Crystal  Space group  System  Method  Energy of formation [eV per atom]  measured
LiMnB₂O₅  P2₁/c  -  r2SCAN+U  -2.45  -
Ti₂Rh₅Ga  Pbam  -  DFT-r2SCAN  -0.84  -
Cu₈V₇ReO₃₂  Cm  -  r2SCAN+U+rVV10  -1.50  -
Ti₃Se  Cmcm  -  DFT-r2SCAN  -0.70  -
LaBiOS2  P4/nmm  -  r2SCAN+D4  -1.98  -
Hf₂TaMn₃  P6₃/mmc  -  DFT-r2SCAN  -0.13  -
LiGaI₃  P2₁/m  -  r2SCAN+rVV10  -0.88  -
Ir2TaGa  P4/mmm  -  DFT-r2SCAN  -0.64  -
Bi₂₃TcTe₂₄Se₂₄  Cm  -  r2SCAN+rVV10  -0.26  -
TmMoO₄  P2/c  non-spin-polarized  DFT-r2SCAN  -2.92  -
CaYPd₆  P4/mmm  -  DFT-r2SCAN  -0.70  -
NiO  Fm3̄m  -  DFT-r2SCAN  -1.17  formation enthalpy = -244 kJ/mol (298 K)
Tc₃NiP₄  Pm  -  DFT (LDA)  -0.69  -
CdAlSbTe  R3m  -  r2SCAN+rVV10  -0.36  -
InAsS4  I-4  -  HSE06+D3  -0.28  -
Mn₃Ni₂₀P₆  Fm3̄m  -  DFT-r2SCAN  -0.43  -
Ta₂CrRe  Fm3̄m  -  DFT-r2SCAN  -0.24  -
YScS2  R-3m  -  r2SCAN+rVV10  -2.22  -
alpha-La₂W₂O₉  -  -  DFT-r2SCAN  -3.03  formation enthalpy = -3707 kJ/mol
SnSb4Se7  P-3m1  -  HSE06+D3  -0.29  -
Fe₈Al₃  R3̄m  -  DFT-PBEsol  -0.18  -
Cr3Ge  Pm-3n  -  DFT-PBEsol  -0.17  -
Lu  P63/mmc  no spin  DFT-r2SCAN  0.03  -
Rb2Pb2Te3  I213  -  r2SCAN+rVV10  -0.78  -
YMg₂Cu₉  P6₃/mmc  -  DFT-r2SCAN  -0.17  -
CuMg₂InSe₄  Pmn2₁  -  DFT-HSE06  -0.99  -
Sn16O31Se  Fmm2  -  r2SCANh  -1.75  -
Cu₈InSn₃S₁₂  P1  -  B3LYP  -0.46  -
TlPaO₃  Pm3̄m  -  DFT-HSE06  -2.83  -
Sn₇MoO₁₆  C2  -  DFT-PBEsol  -1.71  -
W₂In  P3̄m1  -  DFT-r2SCAN  0.47  -
Pb₃TiO₅  P2₁  -  r2SCANh  -1.93  -